crystal, symmetry, system, functional, remark, E_surf [J m-2]
rutile MgF2, P42/mnm, "(001) surface, 13.7 Å film", r²SCAN, doubtful: it includes the strain energy of another functional's geometry, 1.17
Ag2CuSn, P21/m, "(100) surface, 14.6 Å film", PW91, doubtful: it includes the strain energy of another functional's geometry, 0.54
(110) HfZrN₂ surface, P4/mmm, 11.3 Å film, PET-OMat-S (machine-learned potential), -, 1.18
NiCu3, Pmmm, "(110) surface, 6.2 Å film", PET-MAD-S 1.6 (machine-learned potential), -, 1.76